Calculated properties

[r²SCAN molecular dynamics] α-cristobalite SiO2(101) slab with F coverage 4.9 nm⁻² and 3.7 nm⁻² of additional HF, recoil ejection of OSiF2(OH) from the surface, single 12.48 eV recoil event, entire OSiF2(OH) fragment knocked perpendicularly away from the surface, initially held by 1 O–Si bond with its O atom 2.60 Å lower than the highest atom, lateral cell area 1.63 nm², 0 K: kinetic energy of OSiF2(OH) along the surface normal at t = 152.47 fs = 0.84 eV, kinetic energy of OSiF2(OH) along the surface normal at t = 195.97 fs = 0.57 eV, kinetic energy of OSiF2(OH) along the surface normal at t = 248.18 fs = 0.39 eV